Simulation summary

According to PET-MAD-S 1.6 (machine-learned potential), K1 S4 Sn2 [#8] has a highest zone-centre vibration of the computed cell of 383.1 cm⁻¹. At the DFT-r2SCAN level, Ag1 Cd2 Mg1 Y4 [#107] shows an energy of formation of -0.33 eV per atom. According to HISS, the Nb_Ti defect in Ti2AlC MAX phase [#194] (1 in 16) has a density of states within about 0.4 eV of the Fermi level of 0.263 states/eV per atom. According to DFT-HSE06, a neutral S vacancy (site 2 of 3) in Cd2Zn4S3Se3 [Pm] (24-atom cell) has a computed widest gap near the Fermi level of 1.998 eV and a computed gap between filled and empty levels of 1.998 eV. According to r²SCAN-L, YScAuAg [P4mm] has a density of states within about 0.2 eV of the Fermi level of 0.696 states/eV per atom and a mean Fermi velocity of 4.509 10⁵ m/s. At the DFT-r2SCAN level, the neutral V_Cu defect in rhombohedral perovskite LaCuO3 (40-atom cell) shows a mean outward shift of the defect site's first shell of neighbours of 0.092 Å and a largest shift of a host atom of 0.146 Å. According to vdW-DF-cx, In1 N1 Ti3 [#12] (remark: doubtful: it includes the strain energy of another functional's geometry) has an energy of formation of -1.03 eV per atom. According to DFT-HSE06, In2Al2BAs4P [Cm] has an energy of mixing from In2Al2BP5 and In2Al2BAs5 in the Cm structure of 24.46 meV/atom. According to DFT-PBEsol, the neutral V_C defect (next to 3 Mo and 3 Ta) in ordered Ta0.5Nb0.5MoC [#156] (24-atom cell) has a density of states within about 0.4 eV of the Fermi level of 0.545 states/eV per atom. According to TM, Pt substituting for V in tetragonal zircon BiVO4 [I41/amd] (1 in 6) has a net spin moment of the cell of 1 μB and a largest spin moment on one atom of 0.374 μB. According to DFT (LDA), Ni2PtAuBi6 [Pm] has a volume of 23.1 Å³ per atom. At the MACE-MPA-0 (machine-learned potential) level, O5 Se1 Sn1 [#15] shows a volume of 15.2 Å³ per atom. According to DFT-r2SCAN, a (001)-oriented slab of K1 Na1 Se2 Zn1 (about 8 Å thick (on the ordered crystal's own axes), with S for the outermost Se) has an ionization potential of 4.78 eV. At the DFT-PBEsol level, Br1 Cl4 Hf1 I1 Tl2 [#8] shows a bulk modulus of 13 GPa. According to DFT (LDA), the (110) surface of Ni8In [I4/mmm] (10.7 Å film) has a work function of 4.86 eV. According to DFT-PBEsol, the (10-11) surface of D019 WIr3 [#194] (16.1 Å film) has a work function of 5.00 eV. According to MACE-MPA-0 (machine-learned potential), the neutral Ag_Y defect in Ag1 Ga9 Y2 [#123] (24-atom cell, from the pure elements) has a defect formation energy of 2.23 eV. At the DFT-HSE06 level, the Cr_Mg defect in zinc blende magnesium selenide (6.25% Cr) (remark: doubtful: differences from other cells or methods may come from unequal k-meshes, smearings or other settings) shows a computed widest gap near the Fermi level of 1.228 eV and a computed gap between filled and empty levels of 1.136 eV. As measured, undoped MgSe (zinc blende, F-43m) has a band gap of 4.05 eV (300 K). At the DFT-HSE06 level, the neutral V_Mg defect in Cl2 I2 K2 Mg1 [#139] (35-atom cell) shows a computed widest gap near the Fermi level of 4.573 eV and a net spin moment of the cell of 2 μB. At the DFT-PBEsol level, YAgCuIn [F-43m] shows a density of states within about 0.2 eV of the Fermi level of 0.347 states/eV per atom, a mean Fermi velocity of 7.002 10⁵ m/s, a shear modulus (Hill average) of 32.17 GPa, a Young's modulus (Hill average) of 86.58 GPa, an elastic constant C11 of 121.1 GPa and an elastic constant C12 of 79.57 GPa. According to r²SCAN+SOC, the (100) surface of S2 Si1 Te3 Y6 [#12] (10.0 Å film) (remark: doubtful: it includes the strain energy of another functional's geometry) has a surface energy of 1.23 J/m². At the DFT-r2SCAN level, the Sn_P defect in Ba1 Fe2 O8 P2 [#148] (25% Sn) shows a net spin moment of the cell of 17 μB and a largest spin moment on one atom of 3.781 μB. At the DFT-PBEsol level, the neutral V_N defect (site 3 of 4) in ordered In0.75Al0.25N [#7] (32-atom cell) shows a computed widest gap near the Fermi level of 1.427 eV and a computed gap between filled and empty levels of 0.000 eV. According to DFT-PBEsol, the Al_Sn defect in stannic sulfide (SnS2) [#122] (1 in 10) has a substitution energy of -0.49 eV.